Computed values

DFT (r2SCAN) gives CoGe [P-62m] a decomposition energy (negative if stable) of 31 meV atom⁻¹ and a density of states at the Fermi energy of 0.27 per eV per atom. DFT (r2SCAN) predicts that LiHg₂ [P6₂22, #180] has a decomposition energy (negative if stable) of 28 meV atom⁻¹ and a density of states at the Fermi energy of 0.27 per eV per atom. r²SCAN+U predicts that SmBiAl₂Mo₂O₁₂ [Pc, #7] has a decomposition energy (negative if stable) of 41 meV atom⁻¹. r²SCAN+rVV10 gives CuGaGe₂P₄ [P4̄2m, #111] a decomposition energy (negative if stable) of 18 meV atom⁻¹. DFT (r2SCAN) gives Au₄InGa₃O₈ [P6₃/mmc, #194] (remark: with spin-orbit coupling) a decomposition energy (negative if stable) of 51 meV atom⁻¹. DFT (r2SCAN) predicts that Ni3Ge [P63/mmc] has a decomposition energy (negative if stable) of 25 meV atom⁻¹ and a density of states at the Fermi energy of 0.54 per eV per atom. r²SCAN+rVV10 gives Bi₄Te [P3̄m1, #164] (remark: with spin-orbit coupling) a decomposition energy (negative if stable) of 44 meV atom⁻¹. r²SCAN+U gives Nd₃Ni₂TaO₉ [P2₁/c, #14] a decomposition energy (negative if stable) of 6 meV atom⁻¹. DFT (r2SCAN) predicts that NaCa₃Gd₄Ti₃Ta₄NbO₂₈ [P2/m, #10] has a decomposition energy (negative if stable) of 17 meV atom⁻¹. r²SCAN+U predicts that Ag₂NiTeO₆ [R3, #146] has a decomposition energy (negative if stable) of 40 meV atom⁻¹. hybrid DFT (HSE06) gives Pb₂ScNbO₆ [R3, #146] (remark: with spin-orbit coupling) a decomposition energy (negative if stable) of 37 meV atom⁻¹. DFT (r2SCAN) gives Pt₇I₈Br₆ [Cmce, #64] a decomposition energy (negative if stable) of 34 meV atom⁻¹. DFT-PBEsol gives LiSc4B4O2N [P-3m1] a decomposition energy (negative if stable) of 43 meV atom⁻¹ and a density of states at the Fermi energy of 0.15 per eV per atom. DFT (r2SCAN) gives MnFeSi₂ [P2₁, #4] a decomposition energy (negative if stable) of 33 meV atom⁻¹, a cohesive energy Ec of 4.61 eV atom⁻¹ and a density of states at the Fermi energy of 0.46 per eV per atom. vdW-DF3-opt2 predicts that TiH₂ [R3̄m, #166] has a decomposition energy (negative if stable) of -62 meV atom⁻¹ and a density of states at the Fermi energy of 0.49 per eV per atom. DFT (r2SCAN) gives CdIr2Se4 [Fd-3m] a decomposition energy (negative if stable) of 11 meV atom⁻¹. DFT (r2SCAN) gives Ag₆Zn₂Si [Imm2, #44] a decomposition energy (negative if stable) of 64 meV atom⁻¹ and a density of states at the Fermi energy of 0.24 per eV per atom. r²SCAN+rVV10 predicts that CaYPS [R3m] has a decomposition energy (negative if stable) of 86 meV atom⁻¹. r²SCAN+rVV10 predicts that Cs₃Bi₂Sb₅ [P4₁, #76] (remark: with spin-orbit coupling) has a decomposition energy (negative if stable) of 45 meV atom⁻¹. r²SCAN+rVV10 predicts that LiY₃MgAs₄ [R3m, #160] has a decomposition energy (negative if stable) of 28 meV atom⁻¹. DFT (r2SCAN) predicts that AgZnAuSiTe₄ [I4̄, #82] (remark: with spin-orbit coupling) has a decomposition energy (negative if stable) of 42 meV atom⁻¹. DFT (r2SCAN) predicts that Ta₇Re₄B₄ [Immm, #71] has a decomposition energy (negative if stable) of -1 meV atom⁻¹. vdW-DF-cx gives TaPo2Te3 [Cmcm] (remark: with spin-orbit coupling) a decomposition energy (negative if stable) of 88 meV atom⁻¹. DFT (r2SCAN) gives TlSe [I4/mmm, #139] a decomposition energy (negative if stable) of 40 meV atom⁻¹ and a density of states at the Fermi energy of 0.37 per eV per atom. r²SCAN+rVV10 gives TeS2O8 [C2/c] a decomposition energy (negative if stable) of 19 meV atom⁻¹. DFT (r2SCAN) gives Mo3Tc2Si3 [I4/m] a decomposition energy (negative if stable) of 25 meV atom⁻¹ and a density of states at the Fermi energy of 0.80 per eV per atom. DFT (r2SCAN) gives NaLi2BaYCd2Sb4 [P21/m] a decomposition energy (negative if stable) of 28 meV atom⁻¹. DFT (r2SCAN) predicts that Re₆RuOs [P6̄m2, #187] has a decomposition energy (negative if stable) of 0 meV atom⁻¹ and a density of states at the Fermi energy of 0.76 per eV per atom. DFT (r2SCAN) predicts that LiY₂AlB₈ [Amm2, #38] has a decomposition energy (negative if stable) of 48 meV atom⁻¹ and a density of states at the Fermi energy of 0.15 per eV per atom. r²SCAN+rVV10 gives CsRb4SnP3 [P21/c] a decomposition energy (negative if stable) of 17 meV atom⁻¹. DFT (r2SCAN) predicts that Ir₄Si₃As [Cmc2₁, #36] (remark: with spin-orbit coupling) has a decomposition energy (negative if stable) of 53 meV atom⁻¹. r²SCAN+rVV10 predicts that GeTe [P2₁3, #198] has a decomposition energy (negative if stable) of 44 meV atom⁻¹.